First-principles data

formula; symmetry; functional; result
TlCuGaF6 (thallium copper gallium fluoride); #5; r²SCAN+U; "occupation n_4s per Ga atom 0.4; barycentre of the filled part of the Ga 4s band referenced to the valence band edge Ev -6.34 eV; occupation n_4p per Ga atom 0.6; barycentre of the filled part of the Ga 4p band referenced to the valence band edge Ev -4.30 eV; occupation n_2p per F atom 5.6; barycentre of the filled part of the F 2p band referenced to the valence band edge Ev -3.18 eV"
Sr2PdGe (strontium palladium germanide); #160; r²SCAN+rVV10; "occupation n_4d per Pd atom 9.5; Pd 4d-band center vs. EF (occupied states) -3.23 eV; occupation n_4s per Ge atom 1.6; Ge 4s-band center vs. EF (occupied states) -8.38 eV; occupation n_4p per Ge atom 3.7; Ge 4p-band center vs. EF (occupied states) -2.17 eV"
La6PTe5; #12; r²SCAN+rVV10; "occupation n_5d per La atom 2.2; occupation n_4f per La atom 0.2; La 4f-band center vs. EF (occupied states) -2.21 eV; occupation n_3p per P atom 3.7; P 3p-band center vs. EF (occupied states) -2.88 eV; occupation n_5s per Te atom 1.6"
Ca2Ni21B6 (calcium nickel boride); #225; r²SCAN; "occupation n_3d per Ni atom 8.9; Ni 3d-band center vs. EF (occupied states) -2.01 eV; occupation n_2p per B atom 2.9; B 2p-band center vs. EF (occupied states) -4.68 eV"
intermetallic Cr2MnFeAl2; #99; r²SCAN; "occupation n_3p per Al atom 2.5; Al 3p-band center vs. EF (occupied states) -3.62 eV"
Ag2GeTe3; #36; r²SCAN+rVV10; "occupation n_4d per Ag atom 9.9; barycentre of the filled part of the Ag 4d band referenced to the valence band edge Ev -4.09 eV; occupation n_4s per Ge atom 1.4; barycentre of the filled part of the Ge 4s band referenced to the valence band edge Ev -9.70 eV; occupation n_4p per Ge atom 2.4; occupation n_5s per Te atom 1.8"
Cs4La3USe8 (cesium lanthanum uranium selenide); #166; r²SCAN+rVV10; "occupation n_5p per Cs atom 6.0; barycentre of the filled part of the Cs 5p band referenced to the valence band edge Ev -9.91 eV; occupation n_5d per La atom 1.7; occupation n_4f per La atom 0.2; barycentre of the filled part of the La 4f band referenced to the valence band edge Ev -2.59 eV; occupation n_6d per U atom 1.9"
GaZr5S8 (gallium zirconium sulfide); #12; r²SCAN; "occupation n_4s per Ga atom 1.9; Ga 4s-band center vs. EF (occupied states) -5.51 eV; occupation n_4p per Ga atom 0.8; occupation n_4d per Zr atom 2.9; occupation n_3p per S atom 4.6; S 3p-band center vs. EF (occupied states) -4.25 eV"